First-principles data

Crystal	Symmetry	System	Theory	Remark	Principal value of A(⁶⁹Ga) closest to zero [MHz]	Gallium-69 hyperfine parameter along the principal axis of second-strongest coupling [MHz]	Principal value of A(⁶⁹Ga) with the greatest magnitude [MHz]
wurtzite gallium nitride	No. 186	complex formed by In incorporated on the Ga sublattice and B incorporated on the Ga sublattice (In_Ga–B_Ga), charge +1, spin 1/2, about C1 symmetry, nucleus: Ga with 4 N at 1.93 to 1.95 Å, 1.93 Å from the atom with the most spin, the higher in isotropic coupling's size of 2 such	HSE06 hybrid DFT	the isotropic part lacks core polarization	-97.9	-98.5	-100